Calculated properties

Formula  Symmetry  Method  Frequency of the strongest IR mode [cm⁻¹]  Absolute infrared intensity of the most intense band [km/mol]  Combined IR intensity of all vibrational modes [km/mol]  Highest LO frequency of the IR-active modes [cm⁻¹]
CaNb₄O₁₁  P6₃22, no. 182  DFT-r2SCAN  68  5909  35429  883
RbCd(NO2)3  R3  DFT-r2SCAN  1297  1580  3262  1397
K₃VO₂(SO₄)₂  P2₁, no. 4  DFT-r2SCAN  1176  814  6760  1295
BiSc₂IrO₈  Cmmm, no. 65  r2SCAN and HSE06  503  4658  14726  768
4H-SnSe₂  -  r2SCAN+rVV10 and r2SCAN  148  716  766  259
MnP₄O₁₁  P2₁/c, no. 14  r2SCAN+U and HSE06  922  2036  11717  1406
AuCl  I4₁/amd, no. 141  r2SCAN+rVV10 and r2SCAN  319  50.1  69.8  327
BaRhSbO6  P312  r2SCAN and HSE06  419  2931  6715  680
Hf₂TeS₆  C2/m, no. 12  r2SCAN+rVV10 and r2SCAN  134  2722  7070  329
HfS3  P21/m  r2SCAN+rVV10 and r2SCAN  210  399  805  531
VSbO₄  I4₁md, no. 109  r2SCAN+U and HSE06  620  1662  5314  789
TiTaO4  I41md  PBEsol+U  489  2284  9042  791
LuTaO₄  I4₁/a, no. 88  DFT-r2SCAN  637  2486  5499  807
BaLaON  Pca21  DFT-r2SCAN  324  1331  4059  525
Cu₂Ga₂TeS₃  C2, no. 5  DFT-r2SCAN  336  429  1898  363
LaMoO₄  C2/c, no. 15  PBEsol+U  611  1830  7639  795
Al₂VCl₈  C2/c, no. 15  r2SCAN+U+rVV10 and HSE06  470  636  2045  575
Hf₂ON₂  I4/mmm, no. 139  DFT-r2SCAN  441  6322  8395  952
Cu₂UO₂(PO₄)₂  C2/m, no. 12  r2SCAN and HSE06  1084  3630  13453  1216
ZnGaPS  R3m, no. 160  DFT-r2SCAN  375  426  1240  403
CaPdP₂O₇  Imma, no. 74  DFT-r2SCAN  980  1645  7135  1277
NaCrSe2  R-3m  r2SCAN and HSE06  238  558  832  283
6H-Ba₃SrTa₂O₉  -  DFT-r2SCAN  647  3824  12104  799
Eu₂GeSe₄  P2₁, no. 4  PBEsol+U  272  246  1132  297